Ga₅PAs₂Sb₂ in #160 | PET-OMat-S (machine-learned potential) | energy of formation: -0.23 eV per atom
ZnC₂S₄ in #14 | r²SCAN+rVV10 (remark: doubtful: it includes the strain energy of another functional's geometry) | energy of formation: -0.03 eV per atom
In₃Ga₃AlAs₇ in #160 | r²SCAN+D3(BJ) (remark: doubtful: it includes the strain energy of another functional's geometry) | energy of formation: -0.39 eV per atom
Rb8GaNbO8 in C2/m | r2SCAN (remark: doubtful: it includes the strain energy of another functional's geometry) | energy of formation: -1.55 eV per atom
antiperovskite Ca₃SnO | SevenNet-0 (machine-learned potential) | energy of formation: -1.67 eV per atom
Li2Mg4PtNi in R-3m | PW91 (remark: doubtful: it includes the strain energy of another functional's geometry) | energy of formation: -0.39 eV per atom
CrNb₃S₆ in #182, spins ferromagnetic | LDA (remark: doubtful: it includes the strain energy of another functional's geometry) | energy of formation: -1.27 eV per atom
LaIr₅ in #191 | PET-OMat-S (machine-learned potential) | energy of formation: -0.28 eV per atom
SnSi₂Ge₃ in #156 | PET-OMAD-S (machine-learned potential) | energy of formation: 0.07 eV per atom
InAlO3 in I4/mcm | LAK (remark: doubtful: it includes the strain energy of another functional's geometry) | energy of formation: -2.46 eV per atom
InBNSb in #156 | PET-OMat-S (machine-learned potential) | energy of formation: 0.15 eV per atom
rock-salt ZnO | LDA | energy of formation: -1.61 eV per atom [experimental value: ZnO (zincite, P63mc): formation enthalpy = -348 kJ/mol (298 K)]